r2SCAN+U gives Ca4Fe9O17 in P1, triclinic a bulk modulus of 145 GPa.